Calculated properties

Crystal  Case  Functional  Remark  Minimum removal energy over the sites sampled, any ligands coming from the surface [eV]
O-precovered Mo(110) (θ_O = 0.5 ML, 2×1, threefold hollows) after F adsorption to a coverage of 10.7 nm⁻²  removal of one surface atom as MoF3(g), A = 1.12 nm² per surface cell  r2SCAN+rVV10  not checked against measurements; a rebuilt layer, which a real surface needn't reach; an upper bound  2.53